Calculated properties

RaInO3 (radium indium oxide) [Pm-3m, #221] | r2SCAN | magnetic moment per atom: 0.20 μB per atom
LiCuO2 (lithium copper oxide) [R-3m, #166] | HSE06 | magnetic moment per atom: 0.00 μB per atom
In3O4 (indium oxide) [R-3m, #166] | r2SCAN+rVV10 | magnetic moment per atom: 0.00 μB per atom
Al7B18 [P6/mmm] | r2SCAN | magnetic moment per atom: 0.00 μB per atom
Mg3Ni2Mn3O8 [R-3m] | r2SCAN+U | magnetic moment per atom: 0.31 μB per atom
CsSi3As3 [Pmn21] | r2SCAN+rVV10 | magnetic moment per atom: 0.00 μB per atom
BaPbFeMoO6 [R3m, #160] | r2SCAN | magnetic moment per atom: 0.40 μB per atom
CaNi2Si2 [I4/mmm] | r2SCAN+rVV10 | magnetic moment per atom: 0.00 μB per atom
TiPd5Au2 intermetallic [P4/mmm, #123] | r2SCAN | magnetic moment per atom: 0.00 μB per atom
Fe2Al3Si (iron aluminum silicide) [Fd-3m, #227] | r2SCAN | magnetic moment per atom: 0.00 μB per atom
BaMg4Cd2 intermetallic [P42/mnm, #136] | r2SCAN | magnetic moment per atom: 0.00 μB per atom
AgZn2GaSe4 (silver zinc gallium selenide) [P-42m, #111] | r2SCAN | magnetic moment per atom: 0.00 μB per atom